## amorphous InGaZnO4 (cooled at 270 K/ps), Ga atom (bonded to 4 O at 1.84 to 1.87 Å) (the lower in coupling of 2 such), defect-free, quenched sample 2
r2SCAN with semicore states results
remark: such values missed their lab check; a learned potential made the glass
⁷¹Ga C_Q: -10.5 MHz

## a-Ga2O3, Ga atom (bonded to 5 O; to 4 O without the defect; 3.35 Å from the defect) at an O vacancy (charge +2; the missing O was bonded to 3 Ga; nearest metals Ga at 2.3 Å, Ga at 2.4 Å, Ga at 2.7 Å, Ga at 3.0 Å and Ga at 3.3 Å)
r2SCAN results
remark: such values missed their lab check; a learned potential made the glass
⁷¹Ga C_Q: 17.7 MHz
quadrupolar asymmetry parameter ηQ: 0.49

## amorphous 1:3:6 indium-gallium-zinc oxide, Ga atom (bonded to 4 O; 3.65 Å from the defect) at an O vacancy (charge +2; the missing O was bonded to 1 Ga and 3 Zn; nearest metals Zn at 2.2 Å, Ga at 2.5 Å, Zn at 2.6 Å, Zn at 2.7 Å and Zn at 3.4 Å)
r2SCAN results
remark: such values missed their lab check; a learned potential made the glass
⁷¹Ga C_Q: -17.7 MHz
quadrupolar asymmetry parameter ηQ: 0.45

## amorphous In-Ga-Zn oxide (In:Ga:Zn = 1:3:2), Ga atom (bonded to 4 O at 1.82 to 1.86 Å) (the lower in coupling of 2 such), defect-free, quenched sample 4
HSE06 on r2SCAN geometries results
remark: such values missed their lab check; a learned potential made the glass
⁷¹Ga C_Q: 8.6 MHz